Calculated properties

## CH3CH2CH adsorbed on Ni-terminated δ-Ni2Si(100) (axes b < a < c)
optB88-vdW//rev-vdW-DF2 results
remark: the same calculation in rev-vdW-DF2 missed its lab check
ΔE_form (ref. CH4(g) and H2(g)): 1.99 eV

## amorphous indium gallium oxide (In:Ga = 1:5 in atomic ratio) with interstitial fluorine, fluoride site at q = -1, bond lengths F–Ga 1.99 Å and F–In 2.20 Å, E_F at the CBM, referenced to ½F2
HSE06 (relaxed in HSE06) results
remark: a learned potential made the glass; not checked against measurements; one site in one model
E_f (q = -1): -3.65 eV

## ring species cyclo[C(CH2CH3)(SiH2)CHCHCHCH] adsorbed on Si-terminated IrSi(011), axes ordered b < a < c
rev-vdW-DF2 results
remark: this method missed its lab check
E_f [CH4(g)/SiH4(g)/H2(g) reference]: 4.35 eV

## near-interface hydrogen interstitial in SiO2/4H-SiC(1-100), 2.9 Å into the 4H-SiC from interface 1, bonded to 1 C + 1 Si at charge +1, bonded to 3 Si at charge -1, Fermi level at the VBM of 4H-SiC, against H2 molecules
HISS results
remark: one site in one model; not checked against measurements
E_f (q = +1): 0.12 eV
E_f (q = 0): 2.94 eV